First-principles data

crystal & space group & case & theory & remark & ΔE$_{f}$ [eV atom⁻¹] \\
\hline
Co$_{3}$FeMnPd$_{3}$ & No. 12 & - & MACE-MPA-0 (machine-learned potential) & - & 0.01 \\
Ni$_{3}$PdPtZr & No. 160 & - & LDA & - & -0.51 \\
CuScZr$_{4}$ & No. 123 & - & OFR2 & doubtful: it includes the strain energy of another functional's geometry & -0.04 \\
RhTiZn & No. 164 & - & HSE06 & doubtful: it includes the strain energy of another functional's geometry & -0.72 \\
Ag$_{4}$In$_{8}$La & No. 12 & - & HSE06 & - & -0.21 \\
Al$_{4}$AsInP$_{4}$ & No. 160 & - & PET-OMAD-S+D3(BJ) (machine-learned potential) & - & -0.39 \\
CoNi$_{2}$Si$_{4}$Ti$_{2}$ & No. 156 & - & PBEsol & - & -0.67 \\
CdZn4O5 & I-4 & - & LDA & doubtful: it includes the strain energy of another functional's geometry & -1.57 \\
AlCaPt & No. 129 & - & MS0 & doubtful: it includes the strain energy of another functional's geometry & -0.99 \\
Br$_{2}$ClY & No. 12 & 2D form, 1 ML & optPBE-vdW & doubtful: it includes the strain energy of another functional's geometry & -2.27 \\
Au$_{2}$GaLaZn & No. 119 & - & r²SCAN+SOC & - & -0.70 \\
CCr$_{2}$Rh$_{2}$ & No. 166 & - & PBEsol & - & -0.16 \\